With PBEsol+D3(BJ), we obtain for the point defect Vac_O⁰ (site 3 of 3) in orthorhombic ordered Ge₀.₂₅Si₀.₇₅O₂ [Cmmm, #65] (24-atom supercell, referenced to the pure elements) (remark: doubtful: it includes the strain energy of another functional's geometry) an E_form of 6.5 eV.

With r2SCAN, we obtain for a neutral H interstitial in fluorite-type LaH2 [Fm-3m] (48-atom cell, H-rich) an E_form of -0.6 eV.